Computed values

Zn(C2H5)(hfac)(ads) on Ir(111), hfac: hexafluoroacetylacetonate by rev-vdW-DF2 (remark: some starts fell apart, so it may be short-lived) -> longest O-C bond length within the adsorbate 1.41 Å, longest C-F bond length within the adsorbate 1.37 Å
Cu(CF3C(O)CC(CF3)O)(cod) adsorbed on Cu(111), cod: 1,5-cyclooctadiene by rev-vdW-DF2 (remark: some starts fell apart, so it may be short-lived) -> longest O-C bond length within the adsorbate 1.28 Å, longest C-F bond length within the adsorbate 1.36 Å
AlH(hfac)(ads) on Rh(111), hfac: hexafluoroacetylacetonate by rev-vdW-DF2 -> longest O-C bond length within the adsorbate 1.41 Å, longest C-C bond length within the adsorbate 1.53 Å, longest C-F bond length within the adsorbate 1.36 Å